Q: What does PBEsol on HSE06 geometries give for C on Ge's site next to interstitial H in diamond-cubic Ge (Fd-3m) (at the measured lattice, charge 0, spin 1/2, about C3v symmetry, nucleus: Ge with 4 Ge at 2.41 to 2.45 Å, 2.41 Å from the atom with the most spin, mean of 3 alike) (remark: the isotropic part lacks core polarization)?
A: The isotropic component of the germanium-73 hyperfine tensor is 1.66 MHz and the anisotropic ⁷³Ge hyperfine coupling constant b (A∥ = a + 2b) is -0.87 MHz.

Task: estimate the r²SCAN on HSE06 geometries result for Fe on Si's site in zinc-blende SiGe (F-43m) (an ordered alloy, charge -2, spin 2, about Td symmetry, nucleus: Ge with 4 Si at 2.40 Å, 9.09 Å from the atom with the most spin, mean of 12 alike) (remark: the isotropic part lacks core polarization).
Answer: isotropic component of the germanium-73 hyperfine tensor 1.14 MHz and anisotropic ⁷³Ge hyperfine coupling constant b (A∥ = a + 2b) -0.02 MHz

Q: What does hybrid DFT (HSE06) give for a Ge-site vacancy paired with a substitutional Si impurity at the Ge site in tetragonal GeO$_2$ (charge -3, spin 1/2, about C1 symmetry, nucleus: Ge with 6 O at 1.86 to 1.91 Å, 4.37 Å from the atom with the most spin) (remark: the isotropic part lacks core polarization)?
A: The isotropic component of the germanium-73 hyperfine tensor is 0.72 MHz and the anisotropic ⁷³Ge hyperfine coupling constant b (A∥ = a + 2b) is -0.03 MHz.

Task: estimate the DD-PBE0 on HSE06 geometries result for F on O's site next to Ge on La's site in hexagonal La2O3 (P-3m1) (charge +1, spin 1/2, on the O site with 6 La at a mean 2.73 Å, about Cs symmetry, nucleus: Ge with 4 O at 1.88 to 1.93 Å, part of the defect and with the most spin) (remark: this charge is never the stable one; the isotropic part lacks core polarization).
Answer: isotropic component of the germanium-73 hyperfine tensor -689 MHz and anisotropic ⁷³Ge hyperfine coupling constant b (A∥ = a + 2b) -12.3 MHz